DFT results

vdW-DF-C09 predicts that the (100) In3PAs2 surface [Imm2] (6.4 Å slab) has a CBM depth below vacuum of 4.47 eV.
sX-LDA predicts that the (10-10) surface of Be3ZnCd2Se3Te3 [P31m] (18.3 Å film) has a CBM depth below vacuum of 3.70 eV.
r2SCAN predicts that the (100) Ba2OHI surface [C2/m] (6.1 Å slab) has a CBM depth below vacuum of 1.66 eV.
SCAN predicts that the (110) surface of zircon-type ScAsO4 [I41/amd] (9.5 Å film) has a CBM depth below vacuum of 4.28 eV.
LDA predicts that the (100) surface of K3F2Br [Immm] (10.7 Å film) has a CBM depth below vacuum of 1.71 eV.
r2SCAN gives the (11-20) YbCuSb surface [P6_3mc] (8.9 Å slab) (remark: 4f levels left out) a CBM depth below vacuum of 3.20 eV.
r2SCAN+D3(BJ) gives a free-standing 2D crystal of γ′-GaSe (3 ML) a CBM depth below vacuum of 3.82 eV. Measurements on GaSe (phase not stated) find an electron affinity of 3.35 eV.
r2SCAN predicts that the (010) surface of CsThS2F [P21/m] (4.2 Å film) has a CBM depth below vacuum of 1.92 eV.
r2SCAN gives the (100) GaAl3BAs5 surface [Imm2] (3.9 Å slab) a CBM depth below vacuum of 3.88 eV.
HSE06 predicts that the (100) Na2ZnSiSe4 surface [I-4] (16.6 Å slab) has a CBM depth below vacuum of 3.16 eV.
WC predicts that the (010) surface of Al2BAs3 [Imm2] (17.1 Å film) has a CBM depth below vacuum of 4.12 eV.
HISS predicts that the (11-20) ordered MgSe0.5Te0.5 surface [P3m1] (11.0 Å slab) has a CBM depth below vacuum of 3.01 eV.
rVV10 predicts that the (110) RbKS surface [Pnma] (10.6 Å slab) has a CBM depth below vacuum of 1.74 eV.
HSE06 gives a (11-20)-cut slab of Ca2SF2 (thickness: approx. 10 Å, indexing: ordered cell, substitution: Zn for outermost Ca) a CBM depth below vacuum of 3.33 eV.
rVV10 predicts that a sheet of InClBr2 [P1] (1 layer) has a CBM depth below vacuum of 4.68 eV.
r2SCAN gives a sheet of ZrSnSSe3 [Pm] (1 layer) (remark: doubtful) a CBM depth below vacuum of 5.24 eV.